Calculated properties

Formula	Case	Functional	Remark	Average Cl–Ti ICOHP of added Cl bonded to 2 Ti [eV]	Mean chlorine–titanium bond order (ICOBI) for added chlorine bound to 2 Ti
initially bare anatase TiO2(101), after replacing 3.4 O per nm² by 2 Cl each	1.16 nm² cell	r2SCAN+rVV10	from a provisional projection	-2.90	0.51